Calculated properties

r2SCAN gives a silicon atom occupying a carbon lattice site (SiC) in Y4CTe2 in P-1, No. 2 (substituted fraction x = 1/5) a density of states N(E) averaged over approximately E_F ± 0.4 eV of 0.585 states/eV per atom. r2SCAN+D3(BJ)-ATM gives a sheet of ZnBr2 an ionisation energy of 7.3 eV. mBEEF predicts that Ta substituting for Mo (site 2 of 3) in WMo3S2Se6 in Pm (1 in 6) (remark: doubtful: the moment doesn't fit the electron count, so bands are partly filled on this k-mesh) has a net spin magnetisation per cell of 0.648 Bohr magnetons and a largest on-site spin moment of 0.136 Bohr magnetons. r2SCAN gives the (010) surface of Ag2In2GeO6 in C2/m (9.5 Å film) an electron affinity of 4.0 eV.